{"compound": "gas-phase reaction Ru(C2H5)Cp(CO)2 + Si(OH)(NH2)3 → Ru(OSi(NH2)3)Cp(CO)2 + C2H6", "system": "second reactant: a molecular model of a silanol on nitride; surface modeled: silicon nitride", "method": "ωB97M-V//ωB97X-D3(BJ)", "Eckart tunneling factor at the highest transition state (100 °C)": 2.5, "Eckart tunneling factor at the highest transition state (200 °C)": 1.7, "Eckart tunneling factor at the highest transition state (300 °C)": 1.4, "Eckart tunneling factor at the highest transition state (400 °C)": 1.3}
{"compound": "gas-phase reaction MoOCl4 + cyclo[OSiH2OSiH2OSiH2OSiH2] → MoO(OSiH2OSiH2OSiH2OSiH2Cl)Cl3", "system": "second reactant: a molecular model of a siloxane ring of four Si; surface modeled: silica", "method": "ωB97M-V//ωB97X-D3(BJ)", "Eckart tunneling factor at the highest transition state (100 °C)": 1, "Eckart tunneling factor at the highest transition state (200 °C)": 1, "Eckart tunneling factor at the highest transition state (300 °C)": 1, "Eckart tunneling factor at the highest transition state (400 °C)": 1}
{"compound": "the gas-phase addition Nb((CH3)3CN)(N(CH3)2)3 + NH3 → Nb((CH3)3CNH)(N(CH3)2)3(NH2)", "method": "ωB97M-V//ωB97X-D3(BJ)", "Eckart tunneling factor at the highest transition state (100 °C)": 6.5, "Eckart tunneling factor at the highest transition state (200 °C)": 2.9, "Eckart tunneling factor at the highest transition state (300 °C)": 2, "Eckart tunneling factor at the highest transition state (400 °C)": 1.6}
{"compound": "the gas-phase silylation Cu(Me-amd) + SiH4 → Cu(SiH3) + HMe-amd", "system": "HMe-amd: N,N'-dimethylacetamidine, Me-amd: N,N'-dimethylacetamidinate", "method": "ωB97M-V//ωB97X-D3(BJ)", "Eckart tunneling factor at the highest transition state (100 °C)": 1, "Eckart tunneling factor at the highest transition state (200 °C)": 1, "Eckart tunneling factor at the highest transition state (300 °C)": 1, "Eckart tunneling factor at the highest transition state (400 °C)": 1}